DFT results

formula, symmetry, system, theory, result
Cs2Li2Cd2TeSe3, C2, -, PBEsol, incompressibility 23 GPa
CCa2O4, "Pnma, #62", -, r2SCAN, ρ 3.047 g cm⁻³; average nearest-neighbor distance ⟨d_NN⟩ 1.650 Å; lattice constant a 10.70 Å; unit-cell edge length b 6.760 Å; c-axis length 4.704 Å; average C-site bond length (4 nearest neighbors) 1.410 Å
AlGaTi10, "C2/m, #12", -, LDA, D(E) averaged from about 0.4 eV below to about 0.4 eV above E_F 1.312 states/eV per atom
Bi2HfO6Sr, "R3, #146", at 6 GPa, PBEsol, frequency of the lowest Γ-point optical mode (negative values denote imaginary frequencies) 93.93 cm⁻¹